Simulation summary

At the r2SCAN meta-GGA level, Hf3Au4 [I4/mmm] shows a mean interband ε2 from 800 to 2500 nm of 17.

At the r2SCAN+U level, BiGa₂CrO₆ [C2/c, No. 15] shows a hole mass (along b) of 4.7 m_e, a hole mass (at 18° from the normal to the bc plane) of 7.6 m_e and a hole mass (at 18° from c) of 11 m_e.

At the r2SCAN+rVV10 level, C₁₄H₂₁NO₄ [P-1, No. 2] shows a field gradient Vzz (N) of 3.66 ×10²¹ V/m², a field gradient's asymmetry (N) of 0.35, a quadrupole coupling size (N) of 1.81 MHz and a highest NQR line (N) of 1.52 MHz.

According to r2SCAN+rVV10, EuGa₂Te₄ [Cccm, No. 66] has a log moment slope with log volume of 0.03 and a hydrostatic bulk modulus of 29.6 GPa.

At the HSE06 hybrid DFT level, Pa2N3H [C2/m] shows a calculated band gap of 2.43 eV.

At the r2SCAN+U shifted to the HSE06 gap level, Ti₃O₅ [C2/m, No. 12] shows a calculated onset above band gap of 0.23 eV, an onset of direct absorption at 10 per μm of 1.98 eV and an efficiency of an ideal solar cell 0.5 μm thick by direct absorption of 26.4 %.

At the r2SCAN+rVV10 shifted to the HSE06 gap level, C₄H₆N₄O₄ [P-1, No. 2] shows an onset of direct absorption at 1 per μm of 4.18 eV, a calculated onset above band gap of 0.03 eV, an onset of direct absorption at 10 per μm of 4.22 eV, a direct absorption at 589 nm of 0.00 per μm and an efficiency of an ideal solar cell 0.5 μm thick by direct absorption of 0.0 %.

According to r2SCAN+rVV10, SO₃ [P2₁/c, No. 14] has an elastic constant (C44) of 8.3 GPa, an elastic constant (C55) of 8.0 GPa, an elastic constant (C66) of 14.0 GPa, an elastic constant (C15) of 2.4 GPa, an elastic constant (C25) of 2.2 GPa and an elastic constant (C35) of -1.3 GPa.

According to r2SCAN meta-GGA, ScIn₃S₆ [R3, No. 146] has an elastic constant (C15) of -3.7 GPa.

At the r2SCAN meta-GGA level, La₂AuC₂ [C2/c, No. 15] shows an electrons per atom (filled shells, La 5d) of 2.0, a band centre from the Fermi level (filled shells, La 5d) of -2.75 eV, an electrons per atom (filled shells, La 4f) of 0.2, a band centre from the Fermi level (filled shells, La 4f) of -2.61 eV, an electrons per atom (filled shells, Au 5d) of 9.6 and a band centre from the Fermi level (filled shells, Au 5d) of -4.68 eV.

At the r2SCAN meta-GGA level, Sc₃Hf₅N₈ [R-3m, No. 166] shows an interband ε2 (3 eV) of 0.68 and an interband ε2 (5 eV) of 4.1.

According to r2SCAN meta-GGA, ZrNiSb [P-6m2, No. 187] has an electrons per atom (filled shells, Sb 5p) of 3.7 and a band centre from the Fermi level (filled shells, Sb 5p) of -4.08 eV.